First-principles data

formula	symmetry	system	theory	remark	result
outward diffusion of N at the Al-terminated γ-TiAl(110) surface	-	indices of the four-atom cell, 1.5 N atoms/nm², from its most stable site up to 2.15 Å deep to that on the surface	RPBE on rescaled rev-vdW-DF2 geometries	not checked against measurements	overall energy barrier without zero-point correction 1.76 eV
monoclinic zirconium(IV) oxide	-	Ni_Zr defect, charge 0, spin 1, about C1 symmetry, nucleus: Zr with 7 O at 2.05 to 2.28 Å, 3.87 Å from the atom with the most spin	PBEsol on HSE06 geometries	a lower, rearranged state exists; not a gapped ground state in this method	integrated spin magnetization in the atom's Voronoi volume -0.009 electrons
a-InGaZnO (In:Ga:Zn = 3:1:1)	-	O atom (neighbours Ga at 1.88 Å (which has 5 O), Zn at 1.95 Å (4 O), In at 2.11 Å (6 O); 2.21 Å from the defect) at an O vacancy (charge +2; the missing O was bonded to 1 In and 2 Ga; nearest metals Ga at 2.1 Å, Ga at 2.2 Å, In at 2.8 Å, In at 3.4 Å and In at 3.5 Å)	r²SCAN	such values missed their lab check; a learned potential made the glass	nuclear quadrupole coupling constant C_Q of ¹⁷O -3.04 MHz; electric field gradient asymmetry parameter 0.77
InGaZnO4 (amorphous, low density, 5.24 g/cm³)	-	O atom (bonded to 2 In and 1 Ga; 3.42 Å from the defect) at an O vacancy with one H 3.7 Å away (charge -1; as H on metal; the missing O was bonded to 1 In and 2 Zn; the metals nearest to the vacant site are In at 1.7 Å, Zn at 1.8 Å, Zn at 1.9 Å, Zn at 2.5 Å and Zn at 3.2 Å)	r²SCAN	such values missed their lab check; a learned potential made the glass; metals trap two of the electrons, and in HSE06 such forms are almost never as stable as charge +1	nuclear quadrupole coupling constant C_Q of ¹⁷O 5.54 MHz; electric field gradient asymmetry parameter 0.60
Ta2N (tantalum heminitride)	#162	vacancy-mediated hafnium diffusion, on Ta's site, paired with a vacancy of Ta	RPBE on r²SCAN geometries	not checked against measurements; activation energies built on it missed their lab check	activation energy for migration within the (001) plane 3.49 eV; upper limit on the migration energy for diffusion in all three dimensions 4.20 eV; energy of the highest solute–vacancy exchange transition state above the lowest-energy solute–vacancy pair 3.48 eV
a bilayer of GaSe-type In2SeTe (Se-In-In-Te from the bottom) on GaSe-type In2SeTe (Te-In-In-Se from the bottom) sliding from AbbA BccB to AbbA CaaC stacking	-	sites lettered from the bottom, anions in capitals	rev-vdW-DF2	the same calculation in r2SCAN+rVV10 missed its lab check; sensitive to the choice of valence shells	Frenkel–Kontorova width of a shear-type domain wall 3.03 nm
HfZrO4	P21	S on O's site, an ordered alloy, on the 2a site with 2 Zr + 1 Hf + 1 O neighbours at a mean 2.21 Å	DD-RSH-CAM	-	S–O nearest-neighbour bond length for charge +6 1.53 Å; S displacement from the ideal lattice site, charge state +6 1.44 Å
a-InGaZnO (In:Ga:Zn = 2:3:1)	-	O atom (bonded to 1 In, 1 Ga and 2 Zn; 3.72 Å from the defect) at an O vacancy holding one H (charge -1; as H on metal; the missing O was bonded to 1 In, 2 Ga and 1 Zn; nearest metals Ga at 1.6 Å, Ga at 1.8 Å, Zn at 2.5 Å, In at 2.8 Å and Ga at 3.3 Å)	HSE06 on r²SCAN geometries	such values missed their lab check; a learned potential made the glass; metals trap two of the electrons, and in HSE06 such forms are almost never as stable as charge +1	nuclear quadrupole coupling constant C_Q of ¹⁷O -1.19 MHz
solid Fe(C6H6NO2)3 (C6H6NO2 has SMILES CC(=O)C(C#N)=C(C)[O-])	-	molecular crystal, space group P21/c, 8 formula units per primitive cell	r²SCAN-D4//rev-vdW-DF2	the same calculation in rev-vdW-DF2 missed its lab check on differences between like compounds	static sublimation energy without vibrational contributions 172.0 kJ mol⁻¹; sublimation enthalpy at 298 K from the static energy with a −2RT correction 167.1 kJ mol⁻¹; D4 dispersion contribution to the static sublimation energy 91.3 kJ mol⁻¹
HfN (hafnium(III) nitride)	#225	vacancy-mediated chromium diffusion, on Hf's site, paired with a vacancy of Hf	RPBE on r²SCAN geometries	the same calculation in r2SCAN missed its lab check	activation energy for diffusion with a frozen-in vacancy concentration 2.94 eV
monoclinic hafnium(IV) oxide	#14	(Sc_Hf–Nb_Hf) defect complex, charge +1, spin 1/2, about C1 symmetry, nucleus: O with 3 Hf at 2.03 to 2.16 Å, 2.83 Å from the atom with the most spin	r²SCAN on HSE06 geometries	in a test radical the isotropic part was over 25% off the all-electron value	isotropic ¹⁷O HFCC -8.68 MHz; anisotropic ¹⁷O hyperfine coupling constant b (A∥ = a + 2b) -9.09 MHz
interstitial O in amorphous In-Ga-Zn-O with an In:Ga:Zn atomic ratio of 5:1:3	-	mean over sites	DD-PBE0 + transition-state theory with r²SCAN prefactors	a learned potential made the glass; not checked against measurements; it may sooner change its charge at most sites; a lower hop is often missed	log10(rate/s⁻¹) of O-O bond migration to a new O pair, lowest barrier, q = 0, T = 100 °C -6.6; log10(rate/s⁻¹) of O-O bond migration to a new O pair, lowest barrier, q = 0, T = 250 °C -1.0; log10(rate/s⁻¹) of O-O bond migration to a new O pair, lowest barrier, q = 0, T = 400 °C 2.1